Calculated properties

| crystal | symmetry | system | functional | work function [eV] |
|---|---|---|---|---|
| B20 AuBe (110) | - | outermost layer Be, subsurface Be | DFT-r2SCAN | 4.64 |
| NbFeGe (120) | Amm2 | outermost layer Fe, subsurface Nb | DFT-r2SCAN | 3.89 |